compound	symmetry	case	method	remark	result
rutile SnO2	P4_2/mnm	Au on the Sn site (Au_Sn), 1×10²⁰ cm⁻³ of defects in the +1 charge state, neglecting phonon-carrier scattering	PBEsol (partly with r2SCAN force constants) + T-matrix and Boltzmann transport	the same calculation in r2SCAN missed its lab check on dopants that give free carriers; the defect's scattering is probably a little low	mean inverse phonon lifetime at 1.5 THz from defect-induced force-constant changes alone 0.72 ns⁻¹; mean inverse phonon lifetime at 2 THz from defect-induced force-constant changes alone 2.5 ns⁻¹; mean inverse phonon lifetime at 3 THz from defect-induced force-constant changes alone 29 ns⁻¹; mean inverse phonon lifetime at 4 THz from defect-induced force-constant changes alone 58 ns⁻¹; mean inverse phonon lifetime at 6 THz from defect-induced force-constant changes alone 64 ns⁻¹; mean inverse phonon lifetime at 8 THz from defect-induced force-constant changes alone 59 ns⁻¹
the gas-phase dissociative electron attachment e⁻ + Pt(O2CH) → Pt + O2CH⁻	-	-	CCSD(T)//ωB97X-D3(BJ)	not checked against measurements; a ground state's spin is unsure	reaction threshold energy from thermochemistry at 0 K -0.40 eV
O vacancy near the interface of a-Al2O3 on In2O3(001) in the bixbyite (Ia-3) structure	-	5.2 Å into the amorphous Al2O3 from interface 1, at a site bonded to 3 Al, Fermi level at the VBM of bixbyite In2O3, against O2 molecules	DFT-HSE06	one site in one model; the defect moves or rebonds away from this site; not converged with the cell's size; not checked against measurements	E_form(q = +1) 2.61 eV
F⁻ attack on a GeF3-SiH3 cluster representing SiGe with Ge–Si bond rupture in aqueous medium	-	associative attack at 1 molar etchant, with 3 more water molecules included explicitly	ωB97M-V/C-PCM//B3LYP-D4	this method missed its lab check	ΔG of the reactant complex vs. separated reactants (25 °C) 49.1 kJ/mol; free-energy difference at 25 °C (first intermediate, an adduct, minus separated reactants) -23.5 kJ/mol; ΔG of TS2 vs. separated reactants (Ge–O formation, 25 °C) -19.1 kJ/mol; relative Gibbs energy of the adduct INT2 (25 °C, separated reactants as zero) -16.9 kJ/mol; Gibbs energy ΔG at 25 °C of the third TS referenced to the separated reactants (Ge–Si bond rupture accompanied by 2 hydrogen transfers) 133.3 kJ/mol; Gibbs free energy of the product complex relative to the separated reactants at 25 °C -50.7 kJ/mol